r2SCAN meta-GGA run on 9R-BaRhO3 finished: ΔHf = -1.9 eV per atom
r2SCAN meta-GGA run on La2W2O9 (space group P-1) finished: second-order elastic constant C11 = 220 GPa, second-order elastic constant C12 = 84.3 GPa, second-order elastic constant C13 = 73.1 GPa, second-order elastic constant C22 = 148 GPa, second-order elastic constant C23 = 67.1 GPa, second-order elastic constant C33 = 178 GPa
r2SCAN+rVV10 run on Tl2YBiSe4 (space group No. 10) finished: volume = 29 Å³ per atom
r2SCAN+rVV10 run on Rb3YAc2Te6 (space group No. 12) finished: average QTAIM atomic volume of Rb = 30.4 Å³, average QTAIM atomic volume of Y = 17.1 Å³, average QTAIM atomic volume of Ac = 27.7 Å³, average QTAIM atomic volume of Te = 54.6 Å³
r2SCAN meta-GGA run on Ag3SeF (space group No. 146) finished: electron density-of-states effective mass = 0.51 m_e, effective density of states in the conduction band at 300 K = 9.2e+18 cm^-3, energy difference between the first and second conduction bands = 3.16 eV, hole eff. mass = 0.80 m_e, hole DOS mass mdh = 4.5 m_e, effective valence band density of states (300 K) = 2.4e+20 cm^-3
r2SCAN+rVV10 run on C4H4O4N2 (space group No. 14) finished: average partial charge on carbon by Bader partitioning = 0.15 e, average partial charge on hydrogen by Bader partitioning = 0.18 e, average partial charge on oxygen by Bader partitioning = -0.49 e, average partial charge on nitrogen by Bader partitioning = 0.33 e
r2SCAN meta-GGA run on Fe2NiIr (space group No. 65) finished: average QTAIM atomic volume of Fe = 10.1 Å³, average QTAIM atomic volume of Ni = 12.0 Å³, average QTAIM atomic volume of Ir = 17.5 Å³
r2SCAN+rVV10 run on C20H18B2N2O12 (space group No. 2) finished: ΔHf = -0.6 eV per atom
r2SCAN meta-GGA run on Ba2NpNbO6 (space group No. 12) finished: ΔHf = -3.2 eV per atom
r2SCAN shifted to the HSE06 gap run on K2Pd3S4 (space group No. 70) finished: real part of the refractive index for E ∥ a at 589 nm = 2.87, n (E ∥ b, λ = 589 nm) = 2.85, refractive index at 589 nm for light polarized along c = 3.22
r2SCAN+U run on Ca2MnZrO6 (space group P21/c) finished: average partial charge on calcium by Bader partitioning = 1.60 e, average partial charge on manganese by Bader partitioning = 2.04 e, average partial charge on zirconium by Bader partitioning = 2.61 e, average partial charge on oxygen by Bader partitioning = -1.31 e
r2SCAN meta-GGA run on La2MgPd4Ga3 (space group No. 115) finished: n(La 5d) per atom summed over filled states = 2.0, barycentre of the filled part of the La 5d band referenced to the Fermi energy = -2.36 eV, n(La 4f) per atom summed over filled states = 0.2, barycentre of the filled part of the La 4f band referenced to the Fermi energy = -1.89 eV, n(Pd 4d) per atom summed over filled states = 9.3, barycentre of the filled part of the Pd 4d band referenced to the Fermi energy = -3.43 eV